Computed values

α-cristobalite SiO2(101) surface with 4.9 F atoms per nm², recoil ejection of Si from the surface, Si sitting 2.44 Å below the top atom, 4-fold coordinated to substrate O, one run after a 32.23 eV kick straight out along the normal, lateral cell area 1.63 nm², 0 K / r2SCAN molecular dynamics / out-of-plane kinetic energy of the silicon atom at 34.25 fs: 6.62 eV / out-of-plane kinetic energy of the silicon atom at 42.48 fs: 5.00 eV / out-of-plane kinetic energy of the silicon atom at 50.21 fs: 4.11 eV / out-of-plane kinetic energy of the silicon atom at 60.47 fs: 3.42 eV / out-of-plane kinetic energy of the silicon atom at 71.51 fs: 3.08 eV
baddeleyite-type HfO2, In_Hf–N_O complex, charge +3, spin 1/2, on the O site with 3 Hf at a mean 2.08 Å, about C1 symmetry, nucleus: Hf with 7 O at 2.02 to 2.24 Å and 1 N at 2.58 Å, 2.58 Å from the atom with the most spin / hybrid DFT (HSE06) (remark: the isotropic part lacks core polarization) / hafnium-177 hyperfine interaction tensor eigenvalue closest to zero: 13.4 MHz / ¹⁷⁷Hf principal hyperfine coupling constant (middle by magnitude): 14.3 MHz / ¹⁷⁷Hf principal hyperfine coupling constant (largest in magnitude): 17.0 MHz
CuCl surface with (110) orientation, top Cu atom (originally bonded to 3 Cl) carrying 2 PEt3, cell area 1.60 nm² / r2SCAN+rVV10 (remark: the whole slab distorted, so it may not be the real surface) / Bader charge on Cu: 0.31 e / summed ligand Bader charge: 0.43 e / Cu atom outward displacement: 2.68 angstrom / bond length from the Cu atom to its nearest bonded surface atom: 2.39 angstrom / number of remaining Cu–surface bonds: 1
hydroxylated monoclinic ZrO2(-111) surface bearing 4.5 bridging OH per nm², reaction O-Zr(OtBu)3* + H2O → O-Zr(OH)(OtBu)2* + tBuOH (co-reactant's ligand exchange; following O-H* + Zr(OtBu)4 → O-Zr(OtBu)3* + tBuOH; the grafted Zr is bonded to two O of the surface), simulation cell of area 1.33 nm² / rev-vdW-DF2//r2SCAN+rVV10 (remark: r2SCAN+rVV10 missed its lab check on barriers; a higher saddle may lie on the way; the barrier may be largely the molecule's release from another site) / ΔE‡ relative to the adsorbed reactants: 0.99 eV / transition-state energy relative to the separated reactants: -0.13 eV / reverse activation energy relative to the adsorbed products: 0.48 eV / effective barrier with desorption included (largest climb from any state to a later one along the reaction path): 0.99 eV
NiI adsorbed on the (100) facet of NiAl with Al as the terminating layer / rev-vdW-DF2 (remark: this method missed its lab check) / ΔE_f (vs. Ni(s), HI(g), H2(g)): -2.54 eV
regular Si-Si bond with added N near the SiO2/Si(001) interface (model 3), 1.6 Å deep in Si, measured from interface 1 / hybrid DFT (HSE06) (remark: one site in one model; its rebonding leaves an atom further out short of a bond) / total spin magnetisation in charge state -1: 0.00 μB / nearest-neighbour distance of the N atom (N–Si), q = -1: 1.727 angstrom / q_IAO(N), charge state -1: -1.10 e
P-on-C substitutional center near the interface of SiO2 with the polar basal planes of 4H-SiC, 1.2 Å into the 4H-SiC from interface 1, the Si face, (0001), of 4H-SiC against SiO2, at a site bonded to 4 Si, Fermi level at the VBM of 4H-SiC, against black P and graphite / HISS (remark: one site in one model; includes a wider rearrangement of the stack; its depth differs with its charge; not checked against measurements) / formation energy, charge state -1: 7.29 eV
A-type La2O3, Fe_La, N↑ − N↓ equivalent to 6 μB at q = +1 and 5 μB at q = 0 / HISS (remark: such values missed their lab check) / E_em for electron capture at q = +1 (vertical, if radiative): 3.41 eV / vertical photoionization energy for electron emission from charge state 0: 5.78 eV